Calculated properties

2H-silver aluminate, uniaxial strain ε = +3% along [0001] by PBEsol → energy relative to the unstrained structure 13.26 meV/atom, stress along the uniaxial loading direction (positive for tension) 12.84 GPa
triclinic vanadium(V) oxide (V$_2$O$_5$) (space group P$\bar{1}$, triclinic), uniaxial strain ε = -2% along [100] by rVV10 → wavenumber of the lowest-lying optical phonon at the Brillouin zone centre (negative if imaginary) 75.24 cm-1
monoclinic MgY$_2$F$_8$ (magnesium yttrium fluoride) (space group C2/m, monoclinic), uniaxial strain ε = +3% along [010] by LDA → energy relative to the unstrained structure 6.564 meV/atom, stress along the uniaxial loading direction (positive for tension) 5.662 GPa
tetragonal Re$_3$Si$_4$ (rhenium silicide) (space group I4/mmm, tetragonal) by LDA (remark: doubtful: it includes the strain energy of another functional's geometry) → ΔH$_f$ -0.33 eV/atom
hexagonal KCaScF$_6$ (potassium calcium scandium fluoride) (space group P$\bar{6}$, hexagonal) by PBEsol (remark: without LO-TO splitting) → highest Γ-point phonon frequency 432 cm-1
tetragonal YCo$_2$NiB (yttrium cobalt nickel boride) (space group P4/mmm, tetragonal) by HISS (remark: doubtful: a missing or small moment may come from starting with too little spin, or none) → wavenumber of the lowest-lying optical phonon at the Brillouin zone centre (negative if imaginary) 123.4 cm-1
tetragonal MgBeSn$_2$As$_4$ (magnesium beryllium tin arsenide) (space group I$\bar{4}$, tetragonal) by SOGGA11 → direction-averaged hole mass m$_h$ (harmonic mean) 0.141 m_e
tetragonal BaHfRuAs$_2$ (barium hafnium ruthenium arsenide) (space group I$\bar{4}$m2, tetragonal) by optB86b-vdW (remark: doubtful: it includes the strain energy of another functional's geometry) → ΔH$_f$ -0.86 eV/atom